Calculated properties

ScHfPt6 [P4/mmm] | DFT-r2SCAN | cell volume per atom 15.9 Å^3/atom
trigonal Cs3Bi(PO4)2 [P-3m1] | DFT-r2SCAN | cell volume per atom 18.4 Å^3/atom